DFT results

ScIn₂GaN₄ [R3̄m] was studied in PBEsol, where its mean atomic volume equals 11.4 Å³ per atom. Ta2Nb2C2TeS [Pmm2] (3 + 3 superlattice) was studied in PBEsol (remark: doubtful: it includes the strain energy of another functional's geometry), where its formation energy from the elements equals -0.35 eV/atom. Within Stillinger-Weber (force field), CdHgS₂ [P3m1] (superlattice period 1 + 1) is found to have a mean atomic volume of 25.0 Å³ per atom. LiScSeS [P3m1] (4 + 4 superlattice) was studied in PBEsol, where its mean atomic volume equals 22.0 Å³ per atom. Within LDA, Ga₄P₃N [Amm2] is found to have a theoretical electronic band gap of 0.00 eV. NaAgCl2 [P4/nmm] (2 + 2 superlattice) was studied in PBEsol, where its electron band mass equals 0.35 m₀. Within r2SCAN, a sheet of MoSSe (two layers, parallel, S over a hollow) is found to have a theoretical direct band gap of 1.034 eV. Al2AsP [R3m] (1 + 1 superlattice) was studied in GFN1-xTB (tight binding), where its Debye characteristic temperature from elastic data equals 393.8 K. Within PBE, CuAu-ordered AlGaN₂ [P4̄m2] (superlattice period 1 + 1) is found to have a mean atomic volume of 11.4 Å³ per atom. Be₂YNbSiGe [P3m1] (superlattice period 1 + 1) was studied in PET-OMAD-S (machine-learned potential), where its G_VRH equals 111.2 GPa, its Hill-averaged Young's modulus equals 257.1 GPa and its maximum zone-centre phonon frequency ω_max of the modelled cell equals 649.4 1/cm. Within PBE, YScAlInN4 [Cm] (1 + 1 superlattice) is found to have a formation energy from the elements of -0.99 eV/atom. Within PET-OMAD-S (machine-learned potential), YAuZn [I4mm] is found to have a formation energy from the elements of -0.56 eV/atom.